Simulation summary

Q: What does r2SCAN meta-GGA give for TaRuCu₂ in #139?
A: The formation energy per atom is -0.11 eV/atom.